First-principles data

| compound | space group | system | method | remark | result |
|---|---|---|---|---|---|
| Ag$_3$ZnIn$_2$ | P4/mmm | - | HSE06 hybrid DFT | - | softest optical mode frequency at q = 0 (negative if unstable) 31.55 cm^-1 |
| KNaTeBr4Cl2 | C2 | - | DFT (PBEsol) | without LO-TO splitting | highest phonon wavenumber at q = 0 (without LO–TO splitting) 245 cm^-1 |
| Sr$_2$HgO$_3$ | I4/mmm | - | HSE06 hybrid DFT | - | crystallographic density D$_x$ 7.212 g/cm^3; average nearest-neighbor distance ⟨d$_{NN}$⟩ 2.400 Å; a-axis lattice constant 3.622 Å; length of lattice vector c 14.88 Å; average Hg-site bond length (6 nearest neighbors) 2.514 Å |
| Sn2Bi2Te2S3 | Cm | - | DFT-LDA | doubtful: the gap is so narrow that the bands may be crossed or inverted | computed bandgap energy 0.08 eV |
| Ba$_4$Zn$_2$As$_3$P | Cm | - | r2SCAN meta-GGA | - | atomic volume 30.2 Å³ per atom |
| KCO3 | R-3c | - | HISS | - | computed bandgap energy 0.00 eV |
| ScGa$_2$ | P6/mmm | - | DFT (PBEsol) | - | computed bandgap energy 0.00 eV |
| Ti$_4$ZrN$_4$ | I4/m | (001)-plane biaxial strain: -3% | r2SCAN+SOC | doubtful: the average over energy may be far from the value at the Fermi level itself, and can even change the other way | density of electronic states g(E) within roughly 0.2 eV on either side of the Fermi level 0.482 states/eV per atom |
| LaAlTe$_2$ | Pm | uniaxially strained by -3.6% along [001] | MN15-L | - | computed bandgap energy 0.59 eV |
| HfZrAsP | R3m | - | DFT (PBEsol) | - | softest optical mode frequency at q = 0 (negative if unstable) 144.1 cm^-1 |
| SnTi3S8 | C2/m | - | GFN1-xTB (tight binding) | doubtful: it relaxed to a cell whose proportions differ from the given one's by over 8% | density of electronic states g(E) within roughly 0.4 eV on either side of the Fermi level 0.776 states/eV per atom |
| RbPtO$_6$Cl | P312 | uniaxially strained by +0.5% along [0001] | r2SCAN meta-GGA | - | softest optical mode frequency at q = 0 (negative if unstable) 65.14 cm^-1; one-third of the trace of the high-frequency dielectric tensor 4.225; long-wavelength refractive index n$_∞$ averaged over polarisation directions 2.055; Δn (n$_e$ − n$_o$) -0.671 |